{"compound": "Ga-Zn-O in the amorphous phase (Ga:Zn at. ratio 1:2)", "system": "Zn atom (bonded to 5 O at 1.97 to 2.34 Å), no defects, quench #4", "method": "LAK on r2SCAN geometries", "remark": "such values missed their lab check; a learned potential made the glass", "quadrupole coupling C_Q of ⁶⁷Zn [MHz]": 11.8}
{"compound": "amorphous Ga-Zn oxide (Ga:Zn = 2:1)", "system": "Zn atom (bonded to 4 O; 2.51 Å from the defect) at an O vacancy holding two H (charge +2; as one H on metal and a hydroxyl; the missing O was bonded to 2 Ga and 2 Zn; nearest metals Ga at 1.9 Å, Zn at 1.9 Å, Ga at 2.4 Å, Zn at 2.5 Å and Zn at 3.3 Å)", "method": "HSE06 on r2SCAN geometries", "remark": "such values missed their lab check; a learned potential made the glass", "quadrupole coupling C_Q of ⁶⁷Zn [MHz]": -21.6}
{"compound": "In-Zn-O in the amorphous phase (In:Zn at. ratio 1:3)", "system": "Zn atom (bonded to 4 O; 3.31 Å from the defect) at an O vacancy with one H 3.4 Å away (charge -1; as H on metal; the missing O was bonded to 3 In and 1 Zn; the metals nearest to the vacant site are In at 1.7 Å, Zn at 2.0 Å, Zn at 2.2 Å, Zn at 2.7 Å and Zn at 3.0 Å)", "method": "DFT-r2SCAN", "remark": "such values missed their lab check; a learned potential made the glass; it may ionize in a larger cell; metals trap two of the electrons, and in HSE06 such forms are almost never as stable as charge +1", "quadrupole coupling C_Q of ⁶⁷Zn [MHz]": 15.9, "field-gradient asymmetry η": 0.77}
{"compound": "amorphous In-Ga-Zn-O (In:Ga:Zn = 2:3:1)", "system": "Zn atom (with a share of the trapped electrons; neighbours O at 1.97, 2.00 and 2.10 Å; nearest metal In at 2.54 Å; 1.42 Å from the defect) at an O vacancy (charge 0; the missing O was bonded to 2 In, 1 Ga and 1 Zn; nearest metals Zn at 1.4 Å, In at 1.8 Å, In at 2.3 Å, Ga at 2.7 Å and Ga at 3.8 Å)", "method": "HSE06 on r2SCAN geometries", "remark": "such values missed their lab check; a learned potential made the glass; the sign means little, as η is near 1", "quadrupole coupling C_Q of ⁶⁷Zn [MHz]": -18.1, "field-gradient asymmetry η": 0.95}
{"compound": "Ga-Zn-O in the amorphous phase (Ga:Zn at. ratio 1:5)", "system": "Zn atom (bonded to 4 O; 3.36 Å from the defect) at an O vacancy (charge 0; the missing O was bonded to 4 Zn; nearest metals Zn at 1.5 Å, Zn at 1.5 Å, Zn at 1.9 Å, Zn at 2.4 Å and Zn at 3.4 Å)", "method": "HSE06 on r2SCAN geometries", "remark": "such values missed their lab check; a learned potential made the glass", "quadrupole coupling C_Q of ⁶⁷Zn [MHz]": -16.4}
{"compound": "amorphous In-Ga-Zn-O (In:Ga:Zn = 2:1:2)", "system": "Zn atom (bonded to 4 O; to 5 O without the defect; 3.31 Å from the defect) at interstitial H (charge -1; as a hydroxyl; nearest metals Ga at 2.3 Å, Zn at 2.4 Å, In at 2.9 Å, Zn at 3.1 Å and In at 3.3 Å)", "method": "LAK on r2SCAN geometries", "remark": "such values missed their lab check; a learned potential made the glass; the structure isn't a minimum in HSE06; metals trap two of the electrons, and in HSE06 such forms are almost never as stable as charge +1; includes a lasting rearrangement of the glass", "quadrupole coupling C_Q of ⁶⁷Zn [MHz]": -16.4}
{"compound": "In-Zn-O in the amorphous phase (In:Zn at. ratio 1:1)", "system": "Zn atom (neighbours O at 1.95, 1.96, 2.05 and 2.18 Å; H at 1.83 Å; nearest metal Zn at 2.76 Å; 1.83 Å from the defect) at an O vacancy with one H 4.6 Å away (charge -1; as H on metal; the missing O was bonded to 3 In and 1 Zn; the metals nearest to the vacant site are In at 1.7 Å, In at 2.3 Å, In at 2.5 Å, In at 2.5 Å and Zn at 3.5 Å)", "method": "LAK on r2SCAN geometries", "remark": "such values missed their lab check; a learned potential made the glass; it may ionize in a larger cell; metals trap two of the electrons, and in HSE06 such forms are almost never as stable as charge +1", "quadrupole coupling C_Q of ⁶⁷Zn [MHz]": -11.5, "field-gradient asymmetry η": 0.81}
{"compound": "Ga-Zn-O in the amorphous phase (Ga:Zn at. ratio 5:1)", "system": "Zn atom (bonded to 4 O; 3.65 Å from the defect) at interstitial H (charge +1; as a hydroxyl; nearest metals Ga at 2.5 Å, Ga at 2.6 Å, Ga at 3.1 Å, Ga at 3.4 Å and Ga at 3.5 Å)", "method": "DFT-r2SCAN", "remark": "such values missed their lab check; a learned potential made the glass", "quadrupole coupling C_Q of ⁶⁷Zn [MHz]": 30.9, "field-gradient asymmetry η": 0.24}
{"compound": "amorphous In-Ga-Zn-O (In:Ga:Zn = 1:2:1)", "system": "Zn atom (bonded to 4 O; 3.82 Å from the defect) at an O vacancy holding one H (charge -1; as H on metal; the missing O was bonded to 2 In, 1 Ga and 1 Zn; nearest metals Zn at 1.9 Å, In at 2.3 Å, In at 2.3 Å, Ga at 2.5 Å and In at 3.4 Å)", "method": "LAK on r2SCAN geometries", "remark": "such values missed their lab check; a learned potential made the glass; it may ionize in a larger cell; metals trap two of the electrons, and in HSE06 such forms are almost never as stable as charge +1", "quadrupole coupling C_Q of ⁶⁷Zn [MHz]": 16.5}
{"compound": "amorphous In-Ga-Zn oxide (In:Ga:Zn = 5:1:3)", "system": "Zn atom (bonded to 5 O at 2.00 to 2.17 Å), defect-free, quenched sample 6", "method": "r2SCAN with semicore states", "remark": "such values missed their lab check; a learned potential made the glass", "quadrupole coupling C_Q of ⁶⁷Zn [MHz]": -12.3}
{"compound": "In-Zn-O in the amorphous phase (In:Zn at. ratio 1:5)", "system": "Zn atom (bonded to 4 O; 2.35 Å from the defect) at an O vacancy holding one H (charge -1; as H on metal; the missing O was bonded to 1 In and 3 Zn; nearest metals Zn at 1.9 Å, Zn at 2.0 Å, Zn at 2.1 Å, In at 2.6 Å and Zn at 3.1 Å)", "method": "LAK on r2SCAN geometries", "remark": "such values missed their lab check; a learned potential made the glass; metals trap two of the electrons, and in HSE06 such forms are almost never as stable as charge +1", "quadrupole coupling C_Q of ⁶⁷Zn [MHz]": 30.1}
{"compound": "amorphous In-Ga-Zn oxide (In:Ga:Zn = 1:3:6)", "system": "Zn atom (bonded to 5 O; 3.20 Å from the defect) at interstitial H (charge -1; as H on metal; nearest metals Zn at 1.7 Å, Ga at 1.9 Å, Ga at 2.8 Å, In at 2.8 Å and Zn at 2.9 Å)", "method": "LAK on r2SCAN geometries", "remark": "such values missed their lab check; a learned potential made the glass; usually not the lowest form at this charge", "quadrupole coupling C_Q of ⁶⁷Zn [MHz]": -11.8}
{"compound": "amorphous In-Ga-Zn oxide (In:Ga:Zn = 1:4:1)", "system": "Zn atom (neighbours O at 1.92, 1.92 and 1.93 Å; H at 1.67 Å; nearest metal Zn at 2.62 Å; 1.67 Å from the defect) at an O vacancy holding two H (charge +2; as one H on metal and a hydroxyl; the missing O was bonded to 1 In, 1 Ga and 2 Zn; nearest metals Zn at 1.9 Å, Zn at 2.0 Å, Ga at 2.2 Å, In at 2.4 Å and Ga at 3.5 Å)", "method": "HSE06 on r2SCAN geometries", "remark": "such values missed their lab check; a learned potential made the glass; the structure isn't a minimum in HSE06", "quadrupole coupling C_Q of ⁶⁷Zn [MHz]": 10.4, "field-gradient asymmetry η": 0.71}
{"compound": "amorphous In-Ga-Zn-O (In:Ga:Zn = 1:1:2)", "system": "Zn atom (bonded to 4 O at 1.92 to 2.00 Å), no defects, quench #8", "method": "r2SCAN with semicore states", "remark": "such values missed their lab check; a learned potential made the glass; the sign means little, as η is near 1", "quadrupole coupling C_Q of ⁶⁷Zn [MHz]": -14.3}
{"compound": "Ga-Zn-O in the amorphous phase (Ga:Zn at. ratio 1:1)", "system": "Zn atom (bonded to 4 O; 3.83 Å from the defect) at an O vacancy holding one H (charge +1; as H on metal; the missing O was bonded to 2 Ga and 1 Zn; nearest metals Ga at 1.8 Å, Zn at 2.0 Å, Ga at 2.8 Å, Ga at 3.5 Å and Ga at 3.6 Å)", "method": "LAK on r2SCAN geometries", "remark": "such values missed their lab check; a learned potential made the glass", "quadrupole coupling C_Q of ⁶⁷Zn [MHz]": 15.9}
{"compound": "In-Zn-O in the amorphous phase (In:Zn at. ratio 1:2)", "system": "Zn atom (bonded to 3 O; to 4 O without the defect; 1.75 Å from the defect) at an O vacancy holding one H (charge -1; as H on metal; the missing O was bonded to 4 Zn; nearest metals Zn at 1.7 Å, Zn at 1.7 Å, Zn at 1.9 Å, Zn at 2.3 Å and Zn at 3.2 Å)", "method": "HSE06 on r2SCAN geometries", "remark": "such values missed their lab check; a learned potential made the glass; it may ionize in a larger cell; metals trap two of the electrons, and in HSE06 such forms are almost never as stable as charge +1", "quadrupole coupling C_Q of ⁶⁷Zn [MHz]": 12.4}
{"compound": "In-Zn-O in the amorphous phase (In:Zn at. ratio 2:1)", "system": "Zn atom (bonded to 4 O; 2.41 Å from the defect) at interstitial H (charge +1; as a hydroxyl; nearest metals Zn at 2.4 Å, In at 2.5 Å, In at 2.6 Å, In at 2.7 Å and Zn at 2.8 Å)", "method": "DFT-r2SCAN", "remark": "such values missed their lab check; a learned potential made the glass", "quadrupole coupling C_Q of ⁶⁷Zn [MHz]": 21.0, "field-gradient asymmetry η": 0.39}
{"compound": "amorphous In-Ga-Zn oxide (In:Ga:Zn = 3:2:1)", "system": "Zn atom (bonded to 4 O at 1.93 to 2.05 Å), defect-free, quenched sample 7", "method": "LAK on r2SCAN geometries", "remark": "such values missed their lab check; a learned potential made the glass", "quadrupole coupling C_Q of ⁶⁷Zn [MHz]": 31.4}
{"compound": "amorphous InGaZnO4", "system": "Zn atom (bonded to 4 O and 1 H; to 4 O without the defect; 2.00 Å from the defect) at an O vacancy with one H 2.2 Å away (charge -1; as H on metal; the missing O was bonded to 1 Ga and 2 Zn; the metals nearest to the vacant site are Zn at 1.6 Å, Ga at 1.7 Å, Zn at 1.7 Å, Zn at 2.7 Å and Zn at 3.3 Å)", "method": "DFT-r2SCAN", "remark": "such values missed their lab check; a learned potential made the glass; it may ionize in a larger cell; metals trap two of the electrons, and in HSE06 such forms are almost never as stable as charge +1", "quadrupole coupling C_Q of ⁶⁷Zn [MHz]": -24.4, "field-gradient asymmetry η": 0.50}
{"compound": "amorphous In-Ga-Zn-O (In:Ga:Zn = 2:1:3)", "system": "Zn atom (bonded to 4 O; to 5 O without the defect; 2.13 Å from the defect) at interstitial H (charge -1; as a hydroxyl; nearest metals Zn at 2.1 Å, Zn at 2.3 Å, Zn at 2.4 Å, In at 2.5 Å and In at 2.7 Å)", "method": "LAK on r2SCAN geometries", "remark": "such values missed their lab check; a learned potential made the glass; the structure isn't a minimum in HSE06; metals trap two of the electrons, and in HSE06 such forms are almost never as stable as charge +1; includes a lasting rearrangement of the glass", "quadrupole coupling C_Q of ⁶⁷Zn [MHz]": -19.4}
{"compound": "amorphous In-Ga-Zn-O (In:Ga:Zn = 5:1:6)", "system": "Zn atom (bonded to 4 O; 2.49 Å from the defect) at an O vacancy holding two H (charge 0; as one H on metal and a hydroxyl; the missing O was bonded to 2 In and 1 Ga; nearest metals Ga at 1.9 Å, In at 2.3 Å, In at 2.5 Å, Zn at 3.2 Å and Zn at 3.8 Å)", "method": "HSE06 on r2SCAN geometries", "remark": "such values missed their lab check; a learned potential made the glass; it may ionize in a larger cell", "quadrupole coupling C_Q of ⁶⁷Zn [MHz]": 25.4}